DFT results

Formula	Symmetry	System	Method	Remark	Result
gaseous Mo(PH3)	-	name: (phosphine)molybdenum	ωB97M-V//ωB97X-D3(BJ)	not checked against measurements; a species has a lower, rearranged form	ionisation energy (vertical) 5.51 eV; IP_ad 5.48 eV; vertical electron affinity EA_v 0.38 eV
amorphous InGaZnO4	-	O atom (bonded to 1 Ga and 2 Zn; 3.88 Å from the defect) at an O vacancy holding one H (charge -1; as H on metal; the missing O was bonded to 1 In and 3 Zn; nearest metals In at 1.4 Å, Zn at 2.2 Å, Zn at 2.4 Å, Zn at 3.0 Å and In at 3.2 Å)	LAK on r2SCAN geometries	such values missed their lab check; a learned potential made the glass; metals trap two of the electrons, and in HSE06 such forms are almost never as stable as charge +1; includes a lasting rearrangement of the glass	C_Q(¹⁷O) 4.50 MHz
gaseous IrCl⁻	-	quartet, anion of: iridium monochloride	ωB97X-D3(BJ)	a ground state's spin is unsure	Ir–Cl distance 2.368 Å
orthorhombic hafnium dioxide	Pca21, No. 29	W replacing Hf	HSE06	spin-orbit coupling matters here, and is left out; less sure for a partly filled d or f shell; the host's gap may be too narrow	(2+/+) double donor level above the valence band 2.98 eV; (2+/+) double donor level below the conduction band 3.10 eV; (+/0) donor level above the valence band 3.44 eV; (+/0) donor level below the conduction band 2.63 eV; (0/-) acceptor level above the valence band 4.83 eV; (0/-) acceptor level below the conduction band 1.24 eV
cluster of 4 Cu atoms on α-cristobalite SiO2(101) terminated by 2.4 OSi(CH3)3 and 2.4 OH groups per square nanometer	-	non-reacted adsorption configuration	HSE06+D3(BJ)//r2SCAN+rVV10	the same calculation in r2SCAN+rVV10 missed its lab check; may include a change of the surface itself; an atom lies within the surface; the flat form isn't level	energy of the heaped or upright form less the flat-lying form -0.32 eV
cubic gallium(III) arsenide	F-43m, No. 216	Sc replacing Ga at the coherent twin interface with (111) twin plane, rotation twin, charge state 0, relative to the same site in the bulk	HSE06 on r2SCAN geometries (VASP)	not checked against measurements	segregation energy E_seg (negative if favourable) in locally hexagonal stacking, 1.2 Å from the fault centre on the anion-face side -0.053 eV; site energy ΔE in a cubic stacking environment, 2.0 Å from the centre of the planar defect towards the cation-terminated face -0.058 eV
cleavage of adsorbed cyclo[CH(SiCl3)CHCHCHCH] into adsorbed cyclopentadienyl and adsorbed SiCl3 on the Si-terminated TaSi2(10-12) surface	-	-	optB88-vdW//rev-vdW-DF2	the same calculation in rev-vdW-DF2 missed its lab check	activation barrier relative to the adsorbed reactant 1.55 eV; apparent activation barrier, referenced to the gas-phase reactant 0.27 eV
cyclo[CH2CH2CH2CH2CH2] adsorbed on Si-terminated C54-TiSi2(111)	-	-	optB88-vdW//rev-vdW-DF2	the same calculation in rev-vdW-DF2 missed its lab check on binding energies	harmonic Gibbs free energy of adsorption at 10 Pa and 200 °C 0.65 eV; harmonic Gibbs free energy of adsorption at 10 Pa and 300 °C 0.87 eV; harmonic Gibbs free energy of adsorption at 10 Pa and 400 °C 1.10 eV
gas-phase dissociation AlMe(iBu) → AlMe + iBu	-	-	ωB97M-V//ωB97X-D3(BJ)	not checked against measurements	bond dissociation energy at 0 K 1.59 eV
gas-phase reaction Ru(acac)3 → Ru(acac)2 + acac	-	acac: acetylacetonate	ωB97M-V//PBE0-D3(BJ)	not checked against measurements	298 K enthalpy of reaction 312.3 kJ/mol
tBuOH adsorbed on bare Ge(100), with buckled dimers (p(2×2))	-	molecular adsorption, coverage 0.78 nm⁻²	rev-vdW-DF2//r2SCAN+rVV10	the same calculation in r2SCAN+rVV10 missed its lab check	E_ads (negative for stable adsorption) -0.77 eV
*N2H4 + *Cl → *NH2NH + *HCl on the mixed N/Ti-terminated TiN(100) surface	-	-	harmonic transition-state theory on optB88-vdW//rev-vdW-DF2	the same calculation in rev-vdW-DF2 missed its lab check on barriers; freeing the products takes more than this barrier; only an estimate, as no saddle converged; a reactant or product has no intact minimum	log10 k_fwd (s⁻¹ per site, unit coverages) at 200 °C -0.8; log10 k_fwd (s⁻¹ per site, unit coverages) at 300 °C 1.9; log10 k_fwd (s⁻¹ per site, unit coverages) at 400 °C 3.8
gas-phase dissociative ionization e⁻ + Hf(NH2)(NMe2)3 → Hf(NMe2)3 + NH2⁺ + 2 e⁻	-	-	B2GP-PLYP-D3(BJ)//ωB97X-D3(BJ)	not checked against measurements	0 K thermochemical threshold energy 15.71 eV
4-formula-unit SrTiO3 perovskite supercell with 3 Ba substituted for Sr	-	lowest arrangement found, (001) film clamped to the lattice of SrRuO3, space group P4mm, pseudocubic axes a ≤ b, single domain at 0 K and fixed strain	r2SCAN+rVV10 with PBEsol's Born charges and ε∞	this method missed its lab check; for one orientation of the dopants; the cell is polar, so this may be a frozen ferroelectric's response; omits the quantum motion that keeps real SrTiO3 non-polar	isotropic average of the static dielectric tensor 158; static dielectric constant εs normal to the film plane 26.2; a-axis static dielectric constant 224; static dielectric constant along b 224; total (ionic + electronic) dielectric constant in the c direction 26.2
NH2/NH-terminated amorphous Si3N4 (4.3 NH2/nm², 4.3 NH/nm²)	-	reaction Ru(tmm)(CO)3 → Ru(tmm)(CO)2* + CO (Ru(tmm)(CO)3 = tricarbonyl(trimethylenemethane)ruthenium) at a full inhibitor layer of benzoic acid (bound by PhCOOH + NH2* → C7H5O2* + NH3; 4.3 per nm²), 1.16 nm² surface unit cell	HSE06-D3(BJ)//r2SCAN+rVV10	not checked against measurements; from a constrained structure, not a true saddle; its edge-sharing tetrahedra may be unusually reactive; one patch of a glass that a learned potential made; the slab has a lower form	apparent barrier (transition state vs. separated reactants) 5.03 eV; transition-state energy relative to the adsorbed state 5.56 eV; change in transition-state energy due to the inhibitor (inhibited − uninhibited, most favorable site on each) 4.19 eV
amorphous Al2O3 surface bearing 7.2 OH groups per nm²	-	reaction O-H* + MoO2Cl2 → O-MoO2Cl* + HCl at a full inhibitor layer of benzenethiol (bound by PhSH + OH* → C6H5S* + H2O; 2.7 per nm²), less one molecule per cell,, 1.11 nm² surface unit cell	r2SCAN+rVV10	one patch of a glass that a learned potential made; the slab has a lower form	Bader partial charge on the reacting O atom in the transition-state structure -1.37 e; Bader partial charge on the reacting H atom in the transition-state structure 0.48 e; Bader partial charge on the reacting Mo atom in the transition-state structure 2.56 e; Bader partial charge on the reacting Cl atom in the transition-state structure -0.53 e
the reaction CH3C(CH3)(O)N* → CH3C(CH3)O* + N* on Cu(111)	-	-	harmonic transition-state theory on r2SCAN+rVV10//rev-vdW-DF2	the same calculation in rev-vdW-DF2 missed its lab check on barriers	log₁₀ of the forward rate constant kf (s⁻¹) at 200 °C 5.1; log₁₀ of the forward rate constant kf (s⁻¹) at 300 °C 6.7; log₁₀ of the forward rate constant kf (s⁻¹) at 400 °C 7.8; lg(k_rev/s⁻¹) at 300 °C, site-normalised, unit coverages 11.4
gas-phase reaction GaF → Ga + F	-	-	r2SCAN-D4//PBE0-D3(BJ)	not checked against measurements	bond dissociation energy at 298 K (as an enthalpy) 581.1 kJ/mol
Co(0001) clean surface	-	reaction HfCl4 → HfCl3* + Cl* (dissociative adsorption), surface cell area 0.84 nm²	r2SCAN+rVV10	-	q_Bader of the reacting Co atom at the TS 0.03 e; q_Bader of the reacting Hf atom at the TS 2.08 e; q_Bader of the reacting Cl atom at the TS -0.63 e
near-interface N_O in an a-Al2O3/a-InGaZnO4 stack	-	within non-crystalline InGaZnO4, 2.5 Å from interface no. 1	HISS	one site in one model; includes a wider rearrangement of the stack; its depth differs with its charge; the same calculation in HSE06 missed its lab check	ε(+3/+1) − E_VBM, a-InGaZnO4 2.34 eV
a shorted capacitor of wurtzite AlN (0001) between Hf(0001) electrodes	-	8 cation planes thick, hcp Hf strained to fit the film, single domain	RPBE on r2SCAN+rVV10 geometries	the same calculation in HSE06 missed its lab check; an interface reacted	Schottky barrier for electrons ΦBn (P away from the contact) 2.04 eV; electron barrier height for polarization directed toward the interface 2.43 eV; p-type Schottky barrier with polarisation pointing away from the interface 2.32 eV; hole Schottky barrier height with polarization pointing toward the interface 1.92 eV
the reaction Ru(Me-amd)* + O* → Ru(CH3NC(CH3)NCH2)* + OH* on Ru(10-15)	-	Me-amd: N,N'-dimethylacetamidinate	r2SCAN+rVV10//rev-vdW-DF2	the same calculation in rev-vdW-DF2 missed its lab check	activation energy relative to the separately adsorbed reactants 1.64 eV
CrB-type niobium monoboride	Cmcm, No. 63	-	r2SCAN+rVV10//rev-vdW-DF2	not checked against measurements	heat of formation -0.86 eV per atom
gas-phase reaction HfCp2Cl2 + SiH(OSiH3)3 → Hf(Si(OSiH3)3)CpCl2 + CpH	-	second reactant: a molecular model of a hydride; surface modeled: silica	transition-state theory with Eckart tunneling on r2SCAN-D4//ωB97X-D3(BJ)	not checked against measurements	decadic logarithm of the reaction rate constant in cm³ per molecule per second at 100 °C in the high-pressure limit -48.7; decadic logarithm of the reaction rate constant in cm³ per molecule per second at 200 °C in the high-pressure limit -41.9; decadic logarithm of the reaction rate constant in cm³ per molecule per second at 300 °C in the high-pressure limit -37.5; decadic logarithm of the reaction rate constant in cm³ per molecule per second at 400 °C in the high-pressure limit -34.3